Simulation summary

Q: What does harmonic transition-state theory on rev-vdW-DF2 give for the reaction Rh(CH2CHCH)* → Rh* + CH2CHCH* on Al/Rh-terminated RhAl(110) precovered with 11.9 Al per nm² (periodic surface cell of 1.01 square nanometres) (remark: this method missed its lab check on clean surfaces' barriers; the saddle has no imaginary mode on a rigid slab; the surface itself rearranges)?
A: The log10 of the forward rate constant in s⁻¹ (200 °C) is 7.9, the log10 of the forward rate constant in s⁻¹ (300 °C) is 8.8, the log10 of the forward rate constant in s⁻¹ (400 °C) is 9.5 and the log10 of the backward rate constant in s⁻¹ (300 °C, per site at unit coverages) is 4.4.

Q: What does harmonic transition-state theory on optB88-vdW//rev-vdW-DF2 give for the reaction Zr(CH3O)(MeCp)2(CH3)* → Zr(CH3O)(MeCp)2(CH2)* + H* on Si-terminated ZrSi2(021) (axes c < a < b) (remark: the same calculation in rev-vdW-DF2 missed its lab check on barriers)?
A: The log10 of the forward rate constant in s⁻¹ (200 °C) is 6.3, the log10 of the forward rate constant in s⁻¹ (300 °C) is 7.4, the log10 of the forward rate constant in s⁻¹ (400 °C) is 8.3, the log10 of the backward rate constant in s⁻¹ (300 °C, per site at unit coverages) is -0.9 and the log10 of the reaction probability per collision from the gas (300 °C) is -0.1.

Q: What does harmonic transition-state theory on r2SCAN+rVV10//rev-vdW-DF2 give for the reaction Si2H6* → SiH3SiH2* + H* on Si-terminated MnP-type RhSi(011) (axes b < a < c) precovered with 4.4 CH2CHCH2 per nm² (periodic surface cell of 1.58 square nanometres) (remark: the same calculation in rev-vdW-DF2 missed its lab check on clean surfaces' barriers; an adsorbed state may be short-lived; the barrier may be too high, as the path starts above the reactants' lowest state; the layer rearranges into a higher form than its reference, and a lower one may exist; the saddle is mainly another motion than the bond's breaking)?
A: The log10 of the forward rate constant in s⁻¹ (200 °C) is -0.3, the log10 of the forward rate constant in s⁻¹ (300 °C) is 1.5 and the log10 of the forward rate constant in s⁻¹ (400 °C) is 2.8.

Task: estimate the harmonic transition-state theory on rev-vdW-DF2 result for Ni(tmeda)Cl2* + AlH2* → Ni(tmeda)Cl* + AlH2Cl* on Al-terminated Ni2Al3(10-11) (tmeda: tetramethylethylenediamine) (remark: this method missed its lab check on barriers; a lower path, on which other bonds change too, may exist).
Answer: log10 of the forward rate constant in s⁻¹ (200 °C, per site at unit coverages) 6.5, log10 of the forward rate constant in s⁻¹ (300 °C, per site at unit coverages) 7.7, log10 of the forward rate constant in s⁻¹ (400 °C, per site at unit coverages) 8.5 and log10 of the backward rate constant in s⁻¹ (300 °C, per site at unit coverages) 3.2

Task: estimate the harmonic transition-state theory on r2SCAN+rVV10//rev-vdW-DF2 result for the reaction cyclo[CH(SiH)CHCHCHCH]* → cyclo[CH(Si)CHCHCHCH]* + H* on Mo/Si-terminated tetragonal MoSi2(110) (remark: the same calculation in rev-vdW-DF2 missed its lab check on barriers).
Answer: log10 of the forward rate constant in s⁻¹ (200 °C) 7.3, log10 of the forward rate constant in s⁻¹ (300 °C) 8.5, log10 of the forward rate constant in s⁻¹ (400 °C) 9.4 and log10 of the backward rate constant in s⁻¹ (300 °C, per site at unit coverages) 10.0

Task: estimate the harmonic transition-state theory on optB88-vdW//rev-vdW-DF2 result for the reaction MoO2(acac)2* → MoO(acac)2* + O* on Mo(110) precovered with 4.6 H per nm² (1.75 nm² cell, acac: acetylacetonate) (remark: the same calculation in rev-vdW-DF2 missed its lab check on clean surfaces' barriers; an adsorbed state may be short-lived; may be too fast, as any rise to the separated fragments isn't counted).
Answer: log10 of the forward rate constant in s⁻¹ (200 °C) 10.6, log10 of the forward rate constant in s⁻¹ (300 °C) 11.0 and log10 of the forward rate constant in s⁻¹ (400 °C) 11.3

Q: What does harmonic transition-state theory on r2SCAN+rVV10//rev-vdW-DF2 give for the reaction Al(dmap)(CH3)2* → Al(dmap)(CH3)* + CH3* on Al-terminated NiAl(100) (dmap: 1-dimethylamino-2-propoxide) (remark: the same calculation in rev-vdW-DF2 missed its lab check on barriers; no saddle, as the path falls straight to the products)?
A: The log10 of the forward rate constant in s⁻¹ (200 °C) is 12.5, the log10 of the forward rate constant in s⁻¹ (300 °C) is 12.5, the log10 of the forward rate constant in s⁻¹ (400 °C) is 12.5, the log10 of the backward rate constant in s⁻¹ (300 °C, per site at unit coverages) is 8.1 and the log10 of the reaction probability per collision from the gas (300 °C) is 0.0.

Q: What does harmonic transition-state theory on RPBE//rev-vdW-DF2 give for Si2H6* dissociation into SiH3SiH2* and H* on Si-terminated NiSi2(111) with 9.5 preadsorbed Cl atoms per nm² (periodic surface cell of 1.15 square nanometres) (remark: the surface itself rearranges; the layer rearranges into a higher form than its reference, and a lower one may exist; the reactant is unbound in this method, so this means little)?
A: The log10 of the forward rate constant in s⁻¹ (200 °C) is -15.5, the log10 of the forward rate constant in s⁻¹ (300 °C) is -10.8 and the log10 of the forward rate constant in s⁻¹ (400 °C) is -7.5.

Q: What does harmonic transition-state theory on rev-vdW-DF2 give for the reaction HF* + O* → OH* + F* on Al/Cu-terminated θ-CuAl2(101) (remark: this method missed its lab check on barriers)?
A: The log10 of the forward rate constant in s⁻¹ (200 °C, per site at unit coverages) is 11.4, the log10 of the forward rate constant in s⁻¹ (300 °C, per site at unit coverages) is 11.4, the log10 of the forward rate constant in s⁻¹ (400 °C, per site at unit coverages) is 11.4 and the log10 of the backward rate constant in s⁻¹ (300 °C, per site at unit coverages) is 4.9.

Q: What does harmonic transition-state theory on r2SCAN+rVV10//rev-vdW-DF2 give for the step SiH4* + Cl* → SiH3* + HCl* on Mo5Si3(110) with Si termination (remark: the same calculation in rev-vdW-DF2 missed its lab check on barriers; only an estimate, as no saddle converged)?
A: The log10 of the forward rate constant in s⁻¹ (200 °C, per site at unit coverages) is -7.9, the log10 of the forward rate constant in s⁻¹ (300 °C, per site at unit coverages) is -4.2, the log10 of the forward rate constant in s⁻¹ (400 °C, per site at unit coverages) is -1.6 and the log10 of the backward rate constant in s⁻¹ (300 °C, per site at unit coverages) is 5.6.

Task: estimate the harmonic transition-state theory on RPBE//rev-vdW-DF2 result for the reaction Al(CH3O)* → Al* + CH3O* on Al-terminated D023-ZrAl3(110) (remark: the barrier may be far too high, as the top wasn't joined to the reactant; no saddle, as the path falls straight to the products).
Answer: log10 of the forward rate constant in s⁻¹ (200 °C) 9.2, log10 of the forward rate constant in s⁻¹ (300 °C) 9.8, log10 of the forward rate constant in s⁻¹ (400 °C) 10.3 and log10 of the backward rate constant in s⁻¹ (300 °C, per site at unit coverages) 5.4

Task: estimate the harmonic transition-state theory on rev-vdW-DF2 result for the reaction (Cp)* → CHCHCHCHCH* on Al/Ru-terminated RuAl(110) (remark: this method missed its lab check on barriers).
Answer: log10 of the forward rate constant in s⁻¹ (200 °C) 4.3, log10 of the forward rate constant in s⁻¹ (300 °C) 5.8, log10 of the forward rate constant in s⁻¹ (400 °C) 6.8 and log10 of the backward rate constant in s⁻¹ (300 °C) 7.3